DFT results

formula  symmetry  case  method  remark  result
Cl-terminated Ge(001)-(2×1) except at the reaction site  -  reaction PH3(g) → PH2* + H* (dissociative adsorption) at the two atoms of one dimer (bare Ge and bare Ge), slab model with a 2.56 nm² lateral cell  RPBE//r2SCAN+rVV10  not checked against measurements  adsorption energy before reaction (negative if bound) -0.79 eV; reaction energy (from the separated reactants to the product) -0.90 eV
fluorinated monoclinic HfO2(-111), with 18.3 F per nm²  -  band of the Hf-F stretch of F bonded to three Hf (mixed with the skeletal bend at Hf bonded to five F and four O; skeletal bend at Hf bonded to four F and three O; 5 modes per cell), computational cell 1.3 nm² in area  r2SCAN+rVV10  -  mean length of the stretching bonds 2.205 Å; Cartesian force constant between the bond's two atoms (along the bond) 3.2 eV/Å²
decomposition of surface-bound Al(N(CH3)2) to an adsorbed aluminum atom and adsorbed N(CH3)2 on the molybdenum (321) surface  -  -  optB88-vdW//rev-vdW-DF2  this method puts whole depositions too far uphill  reaction energy (each species adsorbed separately) -0.46 eV
orthorhombic BaAu  Pnma  structure optimized with r2SCAN, axes chosen so that a > c > b  HSE06 + Boltzmann transport with a constant mean free path  not checked against measurements  transverse orbital magnetoresistance Δρ/ρ (averaged over three axes, with field times mean free path at 100 T nm) 2.5 %; transverse orbital magnetoresistance Δρ/ρ (averaged over three axes, with field times mean free path at 1000 T nm) 80 %; longitudinal orbital magnetoresistance Δρ/ρ (averaged over three axes, with field times mean free path at 100 T nm) 1.3 %; longitudinal orbital magnetoresistance Δρ/ρ (averaged over three axes, with field times mean free path at 1000 T nm) 27 %
indium gallium oxide (amorphous, 1 In per 1 Ga)  -  O atom (bonded to 2 In and 1 Ga at 1.84 to 2.13 Å), pristine structure from quench run 1  r2SCAN  such values missed their lab check; a learned potential made the glass  quadrupole coupling C_Q of ¹⁷O 5.58 MHz; field-gradient asymmetry η 0.66
gas-phase dissociative electron attachment e⁻ + BH2(SiMe3) → BH(SiMe3)⁻ + H  -  -  ωB97M-V//ωB97X-D3(BJ)  not checked against measurements  thermochemical threshold energy at 0 K 3.45 eV
the reaction SiCl3F* → SiCl2F* + Cl* on Si-terminated PtSi(011) (axes b < a < c)  -  -  harmonic transition-state theory on optB88-vdW//rev-vdW-DF2  the same calculation in rev-vdW-DF2 missed its lab check on barriers  log10 of the forward rate constant in s⁻¹ (200 °C) 7.6; log10 of the forward rate constant in s⁻¹ (300 °C) 8.4; log10 of the forward rate constant in s⁻¹ (400 °C) 9.0; log10 of the backward rate constant in s⁻¹ (300 °C, per site at unit coverages) -3.1; log10 of the reaction probability per collision from the gas (300 °C) -3.7
surface reaction CHC(ads) → CH(ads) + C(ads) on iodine-covered Rh(111) (4.0 I atoms/nm²)  -  slab area 1.01 × 10⁻¹⁴ cm² per cell  r2SCAN+rVV10//rev-vdW-DF2  not checked against measurements; the slab's lower magnetic state isn't used  reaction energy (each species adsorbed separately) -0.51 eV
a-SiO2 slab with 4.1 surface OH per nm²  -  (1,3-cyclohexadiene)(p-cymene)ruthenium adsorbed on a full inhibitor layer of bis(dimethylamino)dimethylsilane (bound by SiMe2(NMe2)2 + H* → SiC4H12N* + C2H7N; 2.1 per nm²), less one molecule per cell,, 1.45 nm² of surface per supercell  transition-state theory on r2SCAN+rVV10  not checked against measurements; one patch of a glass that a learned potential made; the reference layer relaxed to a lower form; the slab has a lower form; with estimated vibrations  Arrhenius activation energy of molecular desorption (250 °C) 0.84 eV; log10 of the prefactor of molecular desorption in s⁻¹ (250 °C) 18.9; log10 of the rate constant of molecular desorption in s⁻¹ (150 °C) 8.9; log10 of the rate constant of molecular desorption in s⁻¹ (250 °C) 10.9; log10 of the rate constant of molecular desorption in s⁻¹ (350 °C) 12.2
interstitial Pd inside the layer in free-standing monolayer 2H-WSe2  -  -  dielectric-dependent range-separated hybrid r2SCAN  a charge is only barely stable  most stable charge with Fermi level in mid gap 0.00 e; highest stable charge 2 e; lowest stable charge -2 e
amorphous In-Zn oxide (In:Zn = 1:5)  -  In atom (bonded to 5 O; 2.32 Å from the defect) at an O vacancy (charge +2; the missing O was bonded to 3 In; nearest metals In at 2.1 Å, In at 2.3 Å, In at 2.9 Å, Zn at 2.9 Å and Zn at 3.1 Å)  LAK on r2SCAN geometries  such values missed their lab check, which had only other elements; a learned potential made the glass; includes a lasting rearrangement of the glass  quadrupole coupling C_Q of ¹¹⁵In -235 MHz
CH3C(CH)NCH adspecies on the Si termination of CoSi2(111)  -  -  rev-vdW-DF2  -  shortest bond from adsorbate C to surface Si 1.91 Å; shortest bond from adsorbate C to surface Co 2.03 Å; shortest bond from adsorbate N to surface Si 1.83 Å; longest C-N bond length within the adsorbate 1.47 Å; longest C-C bond length within the adsorbate 1.50 Å
AlN(10-10) surface without adsorbates  -  neutral Ga atom on Al's site, slab model with a 1.23 nm² lateral cell  rev-vdW-DF2//r2SCAN+rVV10  r2SCAN+rVV10 missed its lab check  segregation energy from the sixth atomic layer to the top atomic layer (negative if favourable) -0.37 eV; segregation energy from the sixth atomic layer to the second atomic layer (negative if favourable) 0.08 eV; segregation energy from the sixth atomic layer to the third atomic layer (negative if favourable) -0.04 eV; segregation energy from the sixth atomic layer to the fourth atomic layer (negative if favourable) -0.01 eV
SiN(CH3)2 adspecies on the Si termination of NiSi2(111)  -  -  rev-vdW-DF2  -  shortest bond from adsorbate N to surface Si 1.94 Å; shortest bond from adsorbate Si to surface Ni 2.45 Å; shortest bond from adsorbate Si to surface Si 2.46 Å; C-N bond length within the adsorbate 1.49 Å; N-Si bond length within the adsorbate 1.99 Å
HfAl2O5 in non-crystalline form  -  reaction Al-O + HF → Al-F + H-O of one molecule with one Al-O bond, attack at the Al of one AlO5 unit, 1.82 Å bond taken as typical, leaving O shared by 3 Al at 98° and 132° to this bond  PBE0-D3(BJ) on r2SCAN+rVV10 geometries  a learned potential made the glass; the molecule splits at another bond first; the attacked bond doesn't fully break  computed gap of the cell at Γ (in the product) 6.63 eV
stack of α-In2Se3 (fourfold side down), α-In2Se3 (fourfold side down) and α-In2Se3 (fourfold side up) (bottom to top) in AbBcA CbBaC AcBbA stacking  -  atomic planes listed from the bottom, A/B/C for anions and a/b/c for cations  rev-vdW-DF2 with spin-orbit coupling  not checked against measurements; rough, as the gap is nearly or fully closed  mean electrostatic potential at layer 2's atoms minus layer 1's (from the bottom) -802.5 mV; mean electrostatic potential at layer 3's atoms minus layer 2's (from the bottom) 83.7 mV
P on S's site beside a vacancy of S across the layer in free-standing monolayer 2H-MoS2  -  -  rev-vdW-DF2  not checked against measurements  formation energy when neutral (from black P and α-S) 4.70 eV
reaction Al(C2H5)3* → Al(C2H5)2* + C2H5* on Al-terminated RuAl(100) precovered with 1.9 tmm per nm²  -  1.07 nm² cell, tmm: trimethylenemethane  harmonic transition-state theory on r2SCAN+rVV10//rev-vdW-DF2  the same calculation in rev-vdW-DF2 missed its lab check on clean surfaces' barriers; the barrier may be too high, as the path starts above the reactants' lowest state; may be too fast, as any rise to the separated fragments isn't counted  log10 of the forward rate constant in s⁻¹ (200 °C) -1.5; log10 of the forward rate constant in s⁻¹ (300 °C) 1.0; log10 of the forward rate constant in s⁻¹ (400 °C) 2.8; log10 of the reaction probability per collision from the gas (300 °C, if the layer doesn't block it) -3.0
gas-phase transition state leading from HF + Si(NH2)(OSiH3)3 to NH3 + SiF(OSiH3)3  -  singlet path; second reactant: a molecular model of an amino group on oxide; surface modeled: silicon oxynitride  ωB97X-D3(BJ)  -  H-F distance (breaking bond) 1.49 Å; H-F Mayer bond order (breaking bond) 0.19; Si-N distance (breaking bond) 1.85 Å; Si-N Mayer bond order (breaking bond) 0.89; H-N distance (forming bond) 1.08 Å; H-N Mayer bond order (forming bond) 0.78
aqueous cleavage of the Ga-O bond of [Ga(OH)3-OSi(OH)3]⁻ (a cluster model of a silicate of Ga) by water  -  hydrolysis in pure H₂O, 3 explicit waters in addition to the reactants  PBE0-D3(BJ)/SMD//B3LYP-D4  this method missed its lab check; the change with temperature is unreliable; the metal has fewer neighbors than in many solids, so may react far more easily than its film; the metal may hold too few waters; ωB97M-V's barriers on metals are below measured ones; forms with a further bridge, which can be much lower, were left out  log10 of the Eyring rate per bond in s⁻¹ (80 °C, in pure water) 1.5; log10 of the Eyring rate per bond in s⁻¹ (160 °C, in pure water) 1.7
cubic BAs  F-43m  W on B's site, charge -1, W relaxed off the site, like an interstitial beside a vacancy, no free-carrier scattering, 1e20 defects/cm³  PBEsol (partly with r2SCAN force constants) + T-matrix and Boltzmann transport  the same calculation in r2SCAN missed its lab check on dopants that give free carriers; rough, as its electronic state depends on the k-points; sensitive to a small gap between the defect's levels  mean phonon-defect scattering rate from the mass change alone (1.5 THz) 2.1 ns⁻¹; mean phonon-defect scattering rate from the mass change alone (2 THz) 11 ns⁻¹; mean phonon-defect scattering rate from the mass change alone (3 THz) 260 ns⁻¹; mean phonon-defect scattering rate from the mass change alone (4 THz) 71 ns⁻¹; mean phonon-defect scattering rate from the mass change alone (6 THz) 40 ns⁻¹; mean phonon-defect scattering rate from the mass change alone (8 THz) 58 ns⁻¹
alpha-Si3N4  -  Ba substituting for Si, 6c site, 4-fold coordinated by nitrogen, average site–N distance 1.74 Å  r2SCAN  this charge state isn't settled  Bader charge of the Ba atom (defect charge +1) 1.45 e
Si–Si bond hydrolysis by liquid water at the (100)-like SiH(OH)-Si edge site of the H-terminated Si10 cage cluster  -  3 additional explicit water molecules, pure water, direct pathway without an adduct  r2SCAN-D4/SMD//B3LYP-D4  this method missed its lab check  Gibbs energy of the reactant complex relative to the separated reactants (25 °C) 7.7 kJ/mol; Gibbs energy of the first transition state relative to the separated reactants (Si-O forms, Si-Si breaks and 2 H transfers, 25 °C) 71.0 kJ/mol; Gibbs energy of the intermediate relative to the separated reactants (with the bond broken and a new group on the center, 25 °C) 61.8 kJ/mol; Gibbs energy of the second transition state relative to the separated reactants (2 H transfers, 25 °C) 56.8 kJ/mol; Gibbs energy of the product complex relative to the separated reactants (25 °C) -60.8 kJ/mol
the gas-phase dissociative electron attachment e⁻ + HfCp2(NH2) → HfCp(NH2) + Cp⁻  -  -  B2GP-PLYP-D3(BJ)//ωB97X-D3(BJ)  not checked against measurements  thermochemical threshold energy at 0 K 3.02 eV